wurtzite AlN [P63mc], O on N's site next to O on N's site, charge -2 by r²SCAN (remark: such values missed their lab check) -> ΔEB(N 1s) w.r.t. perfect bulk (initial-state approx., 1 atom, 4.4 Å from defect center) -1.16 eV, ΔEB(N 1s) w.r.t. perfect bulk (initial-state approx., 1 atom, 4.5 Å from defect center) -1.10 eV, ΔEB(N 1s) w.r.t. perfect bulk (initial-state approx., 1 atom, 4.6 Å from defect center) -0.87 eV
beta-silicon nitride, H at an interstitial site adjacent to H at an interstitial site (H(i)–H(i)), charge state 0 by r²SCAN (remark: such values missed their lab check) -> initial-state EB(defective) − EB(pristine) for N 1s, averaged over 3 atoms 2.5 Å from the defect center -0.08 eV, initial-state EB(defective) − EB(pristine) for N 1s, averaged over 6 atoms 2.8 Å from the defect center 0.06 eV